Simulation summary

* BH₂N(C(CH₃)(NCH₃))(CH₃)* on Ru(10-11): rev-vdW-DF2 shortest bond from adsorbate B to surface Ru 2.17 Å, shortest bond from adsorbate H to surface Ru 1.85 Å, shortest bond from adsorbate N to surface Ru 2.12 Å, shortest bond from adsorbate C to surface Ru 2.11 Å, longest B-H bond length within the adsorbate 1.33 Å, B-N bond length within the adsorbate 1.51 Å